Calculated properties

According to r2SCAN on r2SCAN+rVV10 geometries, reacted benzaldehyde (turned into C8H9O (with CH3 from the slab, on Si)) on am-SiO2 with a surface concentration of 4.1 Si-CH3 moieties per nm² (at a coverage of 0.69/nm²) (remark: one small patch, and a learned potential made the glass; other products may be lower) has a vacuum-level shift upon adsorption (vs. the adsorbate-free surface) of 0.21 eV.